First-principles data

| Compound | Symmetry | System | Theory | Calculated bandgap energy [eV] |
|---|---|---|---|---|
| AlCuNi | Cm | -2.4% uniaxial deformation along [001] | PBE | 0.0 |
| Hf2TiSnS8 | Cm | - | PBE+D3(BJ) | 0.3 |